Simulation summary

Within r2SCAN, tetragonal vanadium oxide V3O4 [I4/mmm, tetragonal] is found to have a total magnetic moment per atom of 0.0 μB per atom.
Within HSE06, monoclinic BeN8Si4Zn3 [P21, monoclinic] is found to have a total magnetic moment per atom of 0.0 μB per atom.
tetragonal Cu-Zn-Ga compound Cu3Zn2Ga [P4/mmm, tetragonal] was studied in r2SCAN, where its total magnetic moment per atom equals 0.0 μB per atom.
Within PBEsol, cubic lithium aluminum silicide Li12Al3Si4 [I-43d, cubic] is found to have a total magnetic moment per atom of 0.0 μB per atom.
cubic Ti-Re-Al compound TiRe2Al [Fm-3m, cubic] was studied in PBEsol, where its total magnetic moment per atom equals 0.0 μB per atom.
Within r²SCAN+rVV10, tetragonal ordered NaIn0.75Al0.25Te2 [P-42m, tetragonal] is found to have a total magnetic moment per atom of 0.0 μB per atom.
Within HSE06, Tl4ZnNb2O8 [C2/m] is found to have a total magnetic moment per atom of 0.0 μB per atom.
Within r2SCAN, TaW2Si6 [I4/mmm] is found to have a total magnetic moment per atom of 0.0 μB per atom.
monoclinic BNSe2Sn2 [P21, monoclinic] was studied in r²SCAN+rVV10, where its total magnetic moment per atom equals 0.0 μB per atom.
monoclinic potassium zinc vanadium oxide K2ZnV2O7 [C2/c, monoclinic] was studied in r²SCAN+U, where its total magnetic moment per atom equals 0.0 μB per atom.
Within r²SCAN+rVV10, triclinic B4F34GeMg3Sb4 [P1, triclinic] is found to have a total magnetic moment per atom of 0.0 μB per atom.
Within r²SCAN+rVV10, orthorhombic cobalt telluride CoTe3 [Pnnm, orthorhombic] is found to have a total magnetic moment per atom of 0.0 μB per atom.
Ag2InBTe4 [I-4] was studied in r2SCAN, where its total magnetic moment per atom equals 0.0 μB per atom.
Within HSEsol, SrSm2Se4 [I-42d] (remark: 4f moments left out) is found to have a total magnetic moment per atom of 0.0 μB per atom.
rhombohedral aluminum carbide Al6C5 [R-3c, rhombohedral] was studied in HSE06, where its total magnetic moment per atom equals 0.0 μB per atom.
Within r²SCAN+rVV10, rhombohedral Bi12Ir15PtS15Sb5 [R3, rhombohedral] is found to have a total magnetic moment per atom of 0.0 μB per atom.
orthorhombic Ag2MgSiTe4 [Pnma, orthorhombic] was studied in r2SCAN, where its total magnetic moment per atom equals 0.0 μB per atom.
rhombohedral Br2Sn2Te [R-3m, rhombohedral] was studied in r²SCAN+rVV10, where its total magnetic moment per atom equals 0.0 μB per atom.
Within r2SCAN, tetragonal B2CErFe2 [I4/mmm, tetragonal] (remark: 4f moments left out) is found to have a total magnetic moment per atom of 0.0 μB per atom.
Within r2SCAN, orthorhombic rubidium tin telluride Rb2SnTe4 [Pnma, orthorhombic] is found to have a total magnetic moment per atom of 0.0 μB per atom.
Within r²SCAN+rVV10, rhombohedral Bi2Se3 [R-3m] is found to have a total magnetic moment per atom of 0.0 μB per atom.
orthorhombic tungsten ruthenium boride W2RuB12 [Immm, orthorhombic] was studied in SCAN, where its total magnetic moment per atom equals 0.0 μB per atom.
orthorhombic chromium aluminum boride Cr4Al3B4 [Immm, orthorhombic] was studied in r2SCAN, where its total magnetic moment per atom equals 0.0 μB per atom.
hexagonal thulium lead germanide Tm5Pb3Ge [P63/mcm, hexagonal] was studied in PBEsol (remark: 4f moments left out), where its total magnetic moment per atom equals 0.0 μB per atom.
orthorhombic yttrium tin silicide YSnSi [Cmcm, orthorhombic] was studied in rev-vdW-DF2, where its total magnetic moment per atom equals 0.0 μB per atom.
L-FOSb [Pnma, orthorhombic] was studied in r2SCAN, where its total magnetic moment per atom equals 0.0 μB per atom.
Within r2SCAN, tetragonal palladium sulfide Pd4S [P-421c, tetragonal] is found to have a total magnetic moment per atom of 0.0 μB per atom.
AlCrV2O8 [P-1] was studied in r²SCAN+U, where its total magnetic moment per atom equals 0.0 μB per atom.
BeGa2O4 [Pnma] was studied in r2SCAN, where its total magnetic moment per atom equals 0.0 μB per atom.
hexagonal potassium copper zinc antimonide K2CuZnSb2 [P-6m2, hexagonal] was studied in r²SCAN+rVV10, where its total magnetic moment per atom equals 0.0 μB per atom.
Within r2SCAN, orthorhombic Cl2Mo2O5 [Cmc21, orthorhombic] is found to have a total magnetic moment per atom of 0.0 μB per atom.
Within HSE06+D3, monoclinic BF7S [Cc, monoclinic] is found to have a total magnetic moment per atom of 0.0 μB per atom.